{"formula": "3C-SiC", "case": "N incorporated on the C sublattice neighboring a Si monovacancy, 3C polytype, charge -1, C3v symmetry, atom: the defect's N, with 3 Si as neighbours", "xc": "DFT (r2SCAN)", "ω_E (stiffest axis, all other atoms clamped) [cm-1]": 747, "single-atom vibrational frequency along the axis of intermediate stiffness with all other atoms frozen [cm-1]": 745, "ν̃_E (softest axis, all other atoms fixed) [cm-1]": 470}
{"formula": "monoclinic Ga2O3", "case": "Be incorporated on the Ga sublattice neighboring S incorporated on the O sublattice, charge -1, at a 4-fold site of Ga and a 3-fold site of O, Cs symmetry, atom: the defect's Be, with 3 O and 1 S as neighbours", "xc": "HSE06 at r²SCAN's lattice", "ω_E (stiffest axis, all other atoms clamped) [cm-1]": 719}
{"formula": "wurtzite GaN", "sg": "P63mc, no. 186", "case": "Na incorporated on the Ga sublattice, charge 0, Cs but nearly C3v symmetry, atom: the defect's Na, with 4 N as neighbours", "xc": "DFT (r2SCAN)", "remark": "a nearby empty level may soften the modes too much", "ω_E (stiffest axis, all other atoms clamped) [cm-1]": 304, "single-atom vibrational frequency along the axis of intermediate stiffness with all other atoms frozen [cm-1]": 284, "ν̃_E (softest axis, all other atoms fixed) [cm-1]": 280}
{"formula": "alpha-Al2O3", "sg": "R-3c, no. 167", "case": "Li incorporated on the Al sublattice, charge -2, C3 symmetry, atom: the defect's Li, with 6 O as neighbours", "xc": "RPBE at r²SCAN's lattice", "ω_E (stiffest axis, all other atoms clamped) [cm-1]": 523}